Calculated properties

Calculations on the band of the Si-O stretch of OH bonded to Si (mixed with the motion of the slab's own bonds; bend of OH bonded to Si; 5 modes per cell) at the reacting site before the step Ta-O-H* + HfCl4 → Ta-O-HfCl3* + HCl (earlier: TaCl5 binds at O-H and loses Cl as HCl, then H2O replaces the grafted group's Cl with OH, releasing HCl (four times)) on α-cristobalite SiO2(101) with 4.9 single silanols per nm² (1.6 nm² cell) with r2SCAN+rVV10 (remark: such values missed their lab check in r2SCAN+rVV10) yield an intensity-weighted mean harmonic frequency of 945 cm^-1 and an ω_harm (D in place of H) of 936 cm^-1.